Compound & Space group & Case & Functional & Result \\
\hline
Ca3YRhO6 & R-3c & at 300 K & r2SCAN & lattice thermal conductivity (a) 2.6 W/(m K); lattice thermal conductivity (b) 2.6 W/(m K); lattice thermal conductivity (c) 5.4 W/(m K) \\
Ba$_{2}$NiN$_{2}$ & No. 139 & at T = 300 K & r2SCAN & lattice thermal conductivity 3.7 W/(m K); isotopically pure lattice thermal conductivity 3.7 W/(m K); lattice thermal conductivity in 100 nm grains 2.6 W/(m K); lattice thermal diffusivity 2.2 mm²/s; isochoric heat capacity 1.69 MJ/(m³ K); heat capacity weighted anharmonic linewidth percent of frequency 4.0 \\